Q: What does HSE06 give for the complex formed by La replacing Zr and F replacing O (La_{Zr}–F_{O}) in Hf1 O4 Zr1 [Pc] (polar orthorhombic phase, Hf and Zr in alternate (001) planes, charge -1, spin 1/2, on the O site with 1 Hf and 2 Zr at a mean 2.11 Å, about C1 symmetry, nucleus: Zr with 6 O at 2.11 to 2.42 Å and 1 F at 2.17 Å, with the most spin) (remark: hardly checked against measurements for such a metal; this charge is never the stable one; much of the isotropic part may be the PAW potential's error; the isotropic part is numerically unsure by about 3 MHz; the orbital term is left out, and may be large; the isotropic part lacks core polarization)?
A: The principal ⁹¹Zr hyperfine value (smallest in size) is 57.0 MHz, the principal ⁹¹Zr hyperfine value (middle in size) is 84.5 MHz and the principal ⁹¹Zr hyperfine value (largest in size) is 108 MHz.

Q: What does HSE06 give for Al on Zr's site next to Al on Zr's site in monoclinic ZrO2 [P21/c] (charge -1, spin 1/2, about C1 symmetry, nucleus: Zr with 7 O at 2.09 to 2.25 Å, 4.0 Å from the atom with the most spin) (remark: this charge is never the stable one; the isotropic part is numerically unsure by about 3 MHz; the isotropic part lacks core polarization)?
A: The principal ⁹¹Zr hyperfine value (smallest in size) is 0.16 MHz, the principal ⁹¹Zr hyperfine value (middle in size) is 0.35 MHz and the principal ⁹¹Zr hyperfine value (largest in size) is -1.91 MHz.